Calculated properties

According to r²SCAN, Au at an interstitial site in 3C-SiC (defect charge of +1) has an on-site IFC of Au (softest axis) of 4.8 eV/Å², an on-site force constant of Au along the intermediate principal axis of 18.9 eV/Å² and an on-site force constant of Au along the stiffest direction of 26.5 eV/Å². At the GGA-PBEsol level, Au substituting for In in zinc-blende InP (space group F-43m) (defect charge of -2) shows an isotropic on-site force constant of Au of 5.1 eV/Å². At the HSE level, Au on Si's site in beta-Si3N4 (space group P63/m) (charge -3, Au relaxed off the site) shows an on-site IFC of Au (softest axis) of 4.7 eV/Å², an on-site force constant of Au along the intermediate principal axis of 11.8 eV/Å² and an on-site force constant of Au along the stiffest direction of 29.4 eV/Å². At the HSE level, Au substituting for Ga in ZnInGaO4 (space group R3m) (ordered host, defect in charge state 0) shows an on-site IFC of Au (softest axis) of 7.7 eV/Å², an on-site force constant of Au along the intermediate principal axis of 32.0 eV/Å² and an on-site force constant of Au along the stiffest direction of 39.4 eV/Å². According to r²SCAN, Au substituting for Mg in B1 MgO (defect charge of -1) has an isotropic on-site force constant of Au of 7.1 eV/Å². According to GGA-PBEsol, Au substituting for Al in 2H-AlN (defect charge of -2) (remark: from a small supercell, whose images affect the defect strongly; rough, as an atom is too loosely held to be harmonic) has an on-site IFC of Au (softest axis) of 3.7 eV/Å², an on-site force constant of Au along the intermediate principal axis of 3.7 eV/Å² and an on-site force constant of Au along the stiffest direction of 8.2 eV/Å². At the HSE level, Au on Ga's site in wurtzite GaN (space group P63mc) (charge +1, 3 unpaired electrons) (remark: from a small supercell, whose images affect the defect strongly) shows an on-site IFC of Au (softest axis) of 8.8 eV/Å², an on-site force constant of Au along the intermediate principal axis of 8.8 eV/Å² and an on-site force constant of Au along the stiffest direction of 9.2 eV/Å².